First-principles data

formula	system	method	remark	quadrupole coupling C_Q of ⁶⁷Zn [MHz]
glassy InGaZnO₄	Zn atom (bonded to 4 O; to 5 O without the defect; 2.38 Å from the defect) at an O vacancy holding one H (charge -1; as H on metal; the missing O was bonded to 3 In and 1 Zn; nearest metals Zn at 1.5 Å, Zn at 1.7 Å, Zn at 1.8 Å, Zn at 2.4 Å and Zn at 3.2 Å)	HSE06 on r2SCAN geometries	such values missed their lab check; a learned potential made the glass; metals trap two of the electrons, and in HSE06 such forms are almost never as stable as charge +1; includes a lasting rearrangement of the glass	27.2